Simulation summary

BaNi2Ga2 in I4/mmm, (1 0 0) facet, 4.2 Å thick layer / r²SCAN+rVV10 / work function φ: 2.6 eV
MgScHfFe in P4mm, (1 1 0) facet, 6.5 Å thick layer / GGA-PBEsol / work function φ: 3.8 eV
Ti5Ru4Al in P4/mmm, (1 1 0) facet, 6.5 Å thick layer / HSEsol / work function φ: 4.7 eV
Pt3AuZn4 in P4/mmm, (110) surface, 6.0 Å film / HISS / work function φ: 4.7 eV
Sc2CrC2 in C2/m, (001) surface, 22.0 Å film / GGA-PBEsol / work function φ: 3.4 eV
CaZnGa3 in I4mm, (1 0 0) facet, 4.1 Å thick layer / GGA-PBEsol / work function φ: 4.1 eV
Ba4Ag2N in P2_1/m, (0 1 0) facet, 11.5 Å thick layer / MS-PBEl (remark: doubtful: the cells may differ in a second way, such as a distortion that only some of them made, so their differences needn't come from the stated change) / work function φ: 2.0 eV
Ti3Ir in Fm-3m, (1 1 0) facet, 6.6 Å thick layer / r²SCAN+SOC / work function φ: 4.2 eV
Y2NiSi2 in C2/m, (0 1 0) facet, 8.3 Å thick layer / GGA-PBEsol / work function φ: 3.7 eV
Sc6Se2S3 in C2/m, (0 1 0) facet, 5.5 Å thick layer / DFT-LDA / work function φ: 3.7 eV
RuIrCo4 in Amm2, (010) surface, 5.2 Å film / r²SCAN / work function φ: 4.6 eV
Ba2TaAs3 in Cmcm, (1 0 0) facet, 12.8 Å thick layer / HSE / work function φ: 2.0 eV